Simulation summary

formula & symmetry & case & functional & remark & result \\
\hline
Bi adatom at a close-packed Rh(100) step & - & - & GGA-PBEsol & - & step attachment energy at the ascending step edge, relative to the terrace (negative if bound to the step) -0.220 eV \\
B-Ta2O5 & C2/c & interstitial N & r²SCAN with HSE06 band edges & a lower state may be missing; an unsure finite-size correction; the host's gap is unsure & (5+/3+) CTL above the VBM 1.34 eV; (5+/3+) CTL below the CBM 3.40 eV \\